Computed values

Compound & Space group & Functional & Mean Bader charge (K) [e] & Mean Bader charge (Cd) [e] & Mean Bader charge (Cl) [e] \\
\hline
K2Cd3Cl8 & C2/m & r2SCAN+rVV10 & 0.87 & 1.23 & -0.68 \\